Compound; Symmetry; System; Theory; Remark; Result
zinc-blende AsIn; -; N_As, with 1 × 10²⁰ cm⁻³ of charge-neutral defects; r2SCAN + T-matrix and Boltzmann transport; "this method missed its lab check; the host's gap nearly or wholly closes in this functional"; "mean phonon-defect scattering rate from the force-constant change alone (0.5 THz) 0.015 ns⁻¹; mean phonon-defect scattering rate from the force-constant change alone (1 THz) 0.97 ns⁻¹; mean phonon-defect scattering rate from the force-constant change alone (1.5 THz) 21 ns⁻¹; mean phonon-defect scattering rate from the force-constant change alone (2 THz) 70 ns⁻¹"
alpha-Al2O3; -; Ga_Al, charge state -2, off-center Ga, free-carrier scattering neglected, defect concentration 1×10²⁰ cm⁻³; r2SCAN + T-matrix and Boltzmann transport; "this method missed its lab check on dopants that give free carriers; the defect's scattering is probably a little low"; "mean phonon-defect scattering rate from the force-constant change alone (2 THz) 1.3 ns⁻¹; mean phonon-defect scattering rate from the force-constant change alone (3 THz) 6.6 ns⁻¹; mean phonon-defect scattering rate from the force-constant change alone (4 THz) 25 ns⁻¹; mean phonon-defect scattering rate from the force-constant change alone (6 THz) 190 ns⁻¹; mean phonon-defect scattering rate from the force-constant change alone (8 THz) 210 ns⁻¹; mean phonon-defect scattering rate from the force-constant change alone (12 THz) 240 ns⁻¹"
ZnInGaO4; R3m; Mg on Ga's site, ordered model, charge -1, no free-carrier scattering, 1e20 defects/cm³; HSE06 (partly with r2SCAN force constants) + T-matrix and Boltzmann transport; "the same calculation in r2SCAN missed its lab check on dopants that give free carriers; the defect's scattering is probably a little low; the real, disordered material conducts heat much less well"; "mean phonon-defect scattering rate from the force-constant change alone (0.5 THz) 0.0033 ns⁻¹; mean phonon-defect scattering rate from the force-constant change alone (1 THz) 0.045 ns⁻¹; mean phonon-defect scattering rate from the force-constant change alone (1.5 THz) 0.20 ns⁻¹; mean phonon-defect scattering rate from the force-constant change alone (2 THz) 0.71 ns⁻¹; mean phonon-defect scattering rate from the force-constant change alone (3 THz) 22 ns⁻¹; mean phonon-defect scattering rate from the force-constant change alone (4 THz) 9.6 ns⁻¹"
zincite (OZn); -; Cu_i, [defect] = 1×10²⁰ cm⁻³, q = +1, ignoring scattering from mobile carriers; HSE06 (partly with r2SCAN force constants) + T-matrix and Boltzmann transport; "the same calculation in r2SCAN missed its lab check on dopants that give free carriers; the defect's scattering is probably a little low; the longest shear waves are probably too slow"; "mean phonon-defect scattering rate from the force-constant change alone (0.5 THz) 0.035 ns⁻¹; mean phonon-defect scattering rate from the force-constant change alone (1 THz) 0.31 ns⁻¹"
wurtzite GaN; P63mc; Se on N's site, charge +1, no free-carrier scattering, 1e20 defects/cm³; HSE06 (partly with r2SCAN force constants) + T-matrix and Boltzmann transport; "the same calculation in r2SCAN missed its lab check on dopants that give free carriers; the defect's scattering is probably a little low"; "mean phonon-defect scattering rate from the force-constant change alone (1 THz) 0.025 ns⁻¹; mean phonon-defect scattering rate from the force-constant change alone (1.5 THz) 0.15 ns⁻¹; mean phonon-defect scattering rate from the force-constant change alone (2 THz) 0.58 ns⁻¹; mean phonon-defect scattering rate from the force-constant change alone (3 THz) 6.6 ns⁻¹; mean phonon-defect scattering rate from the force-constant change alone (4 THz) 80 ns⁻¹; mean phonon-defect scattering rate from the force-constant change alone (6 THz) 51 ns⁻¹"
zinc-blende AlP; F-43m; Si on Al's site, charge +1, no free-carrier scattering, 1e20 defects/cm³; PBEsol (partly with r2SCAN force constants) + T-matrix and Boltzmann transport; "the same calculation in r2SCAN missed its lab check on dopants that give free carriers; the defect's scattering is probably a little low"; "mean phonon-defect scattering rate from the force-constant change alone (1 THz) 0.016 ns⁻¹; mean phonon-defect scattering rate from the force-constant change alone (1.5 THz) 0.092 ns⁻¹; mean phonon-defect scattering rate from the force-constant change alone (2 THz) 0.38 ns⁻¹; mean phonon-defect scattering rate from the force-constant change alone (3 THz) 6.4 ns⁻¹; mean phonon-defect scattering rate from the force-constant change alone (4 THz) 28 ns⁻¹; mean phonon-defect scattering rate from the force-constant change alone (6 THz) 66 ns⁻¹"
4H-SiC; P63mc; Cu on C's site, 4H polytype, quasi-cubic (k) C site, charge +3, Cu relaxed off the site, no free-carrier scattering, 1e20 defects/cm³; r2SCAN + T-matrix and Boltzmann transport; "this method missed its lab check on dopants that give free carriers; the defect's scattering is probably a little low"; "mean phonon-defect scattering rate from the force-constant change alone (2 THz) 0.48 ns⁻¹; mean phonon-defect scattering rate from the force-constant change alone (3 THz) 3.0 ns⁻¹; mean phonon-defect scattering rate from the force-constant change alone (4 THz) 18 ns⁻¹; mean phonon-defect scattering rate from the force-constant change alone (6 THz) 240 ns⁻¹; mean phonon-defect scattering rate from the force-constant change alone (8 THz) 130 ns⁻¹; mean phonon-defect scattering rate from the force-constant change alone (12 THz) 180 ns⁻¹"
cubic C; Fd-3m, no. 227; La_C, [defect] = 1×10²⁰ cm⁻³, q = -1, ignoring scattering from mobile carriers; HSE06 (partly with r2SCAN force constants) + T-matrix and Boltzmann transport; "the same calculation in r2SCAN missed its lab check on dopants that give free carriers; from a small supercell, whose images affect the defect strongly"; "mean phonon-defect scattering rate from the force-constant change alone (4 THz) 2.0 ns⁻¹; mean phonon-defect scattering rate from the force-constant change alone (6 THz) 14 ns⁻¹; mean phonon-defect scattering rate from the force-constant change alone (8 THz) 79 ns⁻¹; mean phonon-defect scattering rate from the force-constant change alone (12 THz) 380 ns⁻¹; mean phonon-defect scattering rate from the force-constant change alone (16 THz) 170 ns⁻¹; mean phonon-defect scattering rate from the force-constant change alone (24 THz) 140 ns⁻¹"
rutile GeO2; -; Cl_O, [defect] = 1×10²⁰ cm⁻³, q = +1, ignoring scattering from mobile carriers; r2SCAN + T-matrix and Boltzmann transport; "this method missed its lab check on dopants that give free carriers; the defect's scattering is probably a little low; rough, as an atom is too loosely held to be harmonic"; "mean phonon-defect scattering rate from the force-constant change alone (1.5 THz) 3.1 ns⁻¹; mean phonon-defect scattering rate from the force-constant change alone (2 THz) 11 ns⁻¹; mean phonon-defect scattering rate from the force-constant change alone (3 THz) 130 ns⁻¹; mean phonon-defect scattering rate from the force-constant change alone (4 THz) 17 ns⁻¹; mean phonon-defect scattering rate from the force-constant change alone (6 THz) 59 ns⁻¹; mean phonon-defect scattering rate from the force-constant change alone (8 THz) 53 ns⁻¹"
zinc-blende AsB; -; Cr_i, with 1 × 10²⁰ cm⁻³ of charge-neutral defects; HSE06 (partly with r2SCAN force constants) + T-matrix and Boltzmann transport; "the same calculation in r2SCAN missed its lab check; from a small supercell, whose images affect the defect strongly"; "mean phonon-defect scattering rate from the force-constant change alone (1.5 THz) 0.33 ns⁻¹; mean phonon-defect scattering rate from the force-constant change alone (2 THz) 1.2 ns⁻¹; mean phonon-defect scattering rate from the force-constant change alone (3 THz) 13 ns⁻¹; mean phonon-defect scattering rate from the force-constant change alone (4 THz) 130 ns⁻¹; mean phonon-defect scattering rate from the force-constant change alone (6 THz) 110 ns⁻¹; mean phonon-defect scattering rate from the force-constant change alone (8 THz) 91 ns⁻¹"
Ge-I; -; Se_Ge, with 1 × 10²⁰ cm⁻³ of charge-neutral defects; r2SCAN + T-matrix and Boltzmann transport; "this method missed its lab check; rough, as its electronic state depends on the k-points; sensitive to a small gap between the defect's levels"; "mean phonon-defect scattering rate from the force-constant change alone (0.5 THz) 0.11 ns⁻¹; mean phonon-defect scattering rate from the force-constant change alone (1 THz) 2.1 ns⁻¹; mean phonon-defect scattering rate from the force-constant change alone (1.5 THz) 19 ns⁻¹; mean phonon-defect scattering rate from the force-constant change alone (2 THz) 67 ns⁻¹; mean phonon-defect scattering rate from the force-constant change alone (3 THz) 34 ns⁻¹; mean phonon-defect scattering rate from the force-constant change alone (4 THz) 23 ns⁻¹"
c-BN; -; F_N, with 1 × 10²⁰ cm⁻³ of charge-neutral defects; r2SCAN + T-matrix and Boltzmann transport; "this method missed its lab check; rough, as a distortion around the defect is nearly unstable"; "mean phonon-defect scattering rate from the force-constant change alone (3 THz) 1.6 ns⁻¹; mean phonon-defect scattering rate from the force-constant change alone (4 THz) 9.1 ns⁻¹; mean phonon-defect scattering rate from the force-constant change alone (6 THz) 530 ns⁻¹; mean phonon-defect scattering rate from the force-constant change alone (8 THz) 93 ns⁻¹; mean phonon-defect scattering rate from the force-constant change alone (12 THz) 73 ns⁻¹; mean phonon-defect scattering rate from the force-constant change alone (16 THz) 140 ns⁻¹"
cubic MgO; Fm-3m, no. 225; Sn_Mg, with 1 × 10²⁰ cm⁻³ of charge-neutral defects; r2SCAN + T-matrix and Boltzmann transport; this method missed its lab check; "mean phonon-defect scattering rate from the force-constant change alone (2 THz) 0.30 ns⁻¹; mean phonon-defect scattering rate from the force-constant change alone (3 THz) 1.9 ns⁻¹; mean phonon-defect scattering rate from the force-constant change alone (4 THz) 9.1 ns⁻¹; mean phonon-defect scattering rate from the force-constant change alone (6 THz) 160 ns⁻¹; mean phonon-defect scattering rate from the force-constant change alone (8 THz) 140 ns⁻¹; mean phonon-defect scattering rate from the force-constant change alone (12 THz) 170 ns⁻¹"
cubic GaP; -; F_P, charge state +2, off-center F, free-carrier scattering neglected, defect concentration 1×10²⁰ cm⁻³; r2SCAN + T-matrix and Boltzmann transport; "this method missed its lab check on dopants that give free carriers; the defect's scattering is probably a little low"; "mean phonon-defect scattering rate from the force-constant change alone (0.5 THz) 0.071 ns⁻¹; mean phonon-defect scattering rate from the force-constant change alone (1 THz) 1.5 ns⁻¹; mean phonon-defect scattering rate from the force-constant change alone (1.5 THz) 13 ns⁻¹; mean phonon-defect scattering rate from the force-constant change alone (2 THz) 81 ns⁻¹; mean phonon-defect scattering rate from the force-constant change alone (3 THz) 73 ns⁻¹"
cubic AlSb; F-43m, no. 216; Si_Al, [defect] = 1×10²⁰ cm⁻³, q = +1, ignoring scattering from mobile carriers; r2SCAN + T-matrix and Boltzmann transport; "this method missed its lab check on dopants that give free carriers; the defect's scattering is probably a little low"; "mean phonon-defect scattering rate from the force-constant change alone (0.5 THz) 0.0040 ns⁻¹; mean phonon-defect scattering rate from the force-constant change alone (1 THz) 0.096 ns⁻¹; mean phonon-defect scattering rate from the force-constant change alone (1.5 THz) 1.8 ns⁻¹; mean phonon-defect scattering rate from the force-constant change alone (2 THz) 12 ns⁻¹; mean phonon-defect scattering rate from the force-constant change alone (3 THz) 17 ns⁻¹"
wurtzite AlN; -; Mn_Al, charge state -1, 5 unpaired electrons, free-carrier scattering neglected, defect concentration 1 × 10²⁰ cm⁻³; PBEsol (partly with r2SCAN force constants) + T-matrix and Boltzmann transport; "the same calculation in r2SCAN missed its lab check on dopants that give free carriers; the defect's scattering is probably a little low; leaves out scattering by the defect's spin or reorientation"; "mean phonon-defect scattering rate from the force-constant change alone (2 THz) 0.20 ns⁻¹; mean phonon-defect scattering rate from the force-constant change alone (3 THz) 1.1 ns⁻¹; mean phonon-defect scattering rate from the force-constant change alone (4 THz) 4.3 ns⁻¹; mean phonon-defect scattering rate from the force-constant change alone (6 THz) 92 ns⁻¹; mean phonon-defect scattering rate from the force-constant change alone (8 THz) 79 ns⁻¹; mean phonon-defect scattering rate from the force-constant change alone (12 THz) 66 ns⁻¹"